Simulation summary

With r2SCAN meta-GGA, we obtain for InAs in F-43m (in tension along [211], other stresses relaxed) a distance between the In-As neighbours that the load stretches most (at 12.5% tensile strain) of 2.820 Å, a distance between the In-As neighbours that the load stretches most (at 15% tensile strain) of 2.874 Å, a distance between the In-As neighbours that the load stretches most (at 17.5% tensile strain) of 2.936 Å, a distance between the In-As neighbours that the load stretches most (at 20% tensile strain) of 3.017 Å, a distance between the In-As neighbours that the load stretches most (at 21.2% tensile strain) of 3.058 Å and a distance between the In-As neighbours that the load stretches most (at 22.5% tensile strain) of 3.130 Å.